Sn₂O₃ (tin sesquioxide) (space group No. 12) by DFT-HSE06 -> calculated electronic band gap 2.0 eV
Cs₄Cd₂SnSi (space group No. 38) by DFT (LDA) -> cell volume per atom 39 Å^3/atom
Ba₂AgCu (space group No. 160), -3% biaxial strain parallel to (11-20) by DFT-r2SCAN -> density of states N(E) averaged over approximately E_F ± 0.2 eV 0.687 states/eV per atom, mean Fermi velocity ⟨v_F⟩ 3.673 10⁵ m/s, strain energy 7.090 meV/atom, average in-plane stress (tensile positive) -0.987 GPa
Hf₃S₅Te (space group No. 156) by rev-vdW-DF2 -> density of states N(E) averaged over approximately E_F ± 0.2 eV 0.214 states/eV per atom